At the RPA@r²SCAN level, Mg2Ni3As [R-3m] shows an E_form of -0.38 eV atom⁻¹.
At the r²SCAN+rVV10 level, Pb8S3SeTe4 [R-3m] (remark: doubtful: it includes the strain energy of another functional's geometry) shows an E_form of -0.59 eV atom⁻¹.
At the PET-OMAD-S+D3(BJ) (machine-learned potential) level, GaAl4Sb5 [I-4m2] shows an E_form of -0.04 eV atom⁻¹.
At the DFT-PBEsol level, 2H-BaNiO3 [P63/mmc] shows an E_form of -1.78 eV atom⁻¹.
According to DFT-HSE06, orthorhombic La2RuP [Amm2] has an E_form of -0.94 eV atom⁻¹.
According to DFT-r2SCAN, Ti3Pt3SnSi2 [Imm2] has an E_form of -1.00 eV atom⁻¹.
According to DFT-PBEsol, Ag2GaBTeSe3 [P1] has an E_form of -0.17 eV atom⁻¹.
According to DFT-r2SCAN, orthorhombic InTiF5 [Imm2] has an E_form of -3.13 eV atom⁻¹.
At the MACE-MPA-0 (machine-learned potential) level, orthorhombic Ta3CN2 [Amm2] shows an E_form of -0.75 eV atom⁻¹.
According to r²SCAN+rVV10, rhombohedral PbSc2RuO6 [R3] has an E_form of -2.45 eV atom⁻¹.
At the optB86b-vdW level, hexagonal Mo4ZnC2P [P-6m2] shows an E_form of -0.16 eV atom⁻¹.
At the SevenNet-l3i5 (machine-learned potential) level, hexagonal VWRuC [P-6m2] shows an E_form of -0.19 eV atom⁻¹.